DFT results

HgAsP (#156), point defect Bi_P, 1 in 9 / r2SCAN+D3(BJ) / lattice constant a: 3.463 Å / lattice constant c: 7.286 Å / mean distance from the doped site to its 3 nearest neighbours: 2.786 Å / change in volume per atom: 0.975 %
Zn6SSe2Te3 (#8), point defect As_Se (site 2 of 2), 1 in 4 / DFT (r2SCAN) / lattice constant a: 21.53 Å / lattice constant b: 4.110 Å / lattice constant c: 7.195 Å / mean distance from the doped site to its 4 nearest neighbours: 2.399 Å / change in volume per atom: -0.642 %
YPd5Si (#123), point defect Au_Pd (12-fold site), 1 in 20 / DFT (r2SCAN) / lattice constant a: 4.032 Å / lattice constant c: 7.066 Å / mean distance from the doped site to its 12 nearest neighbours: 2.915 Å / change in volume per atom: 0.616 %
MgZn3S4 (P3m1), Cl substituting for S (site 7 of 8), 1 in 24 / DFT (r2SCAN) / lattice constant a: 3.859 Å / lattice constant c: 25.43 Å / mean distance from the doped site to its 4 nearest neighbours: 2.584 Å / change in volume per atom: 0.947 %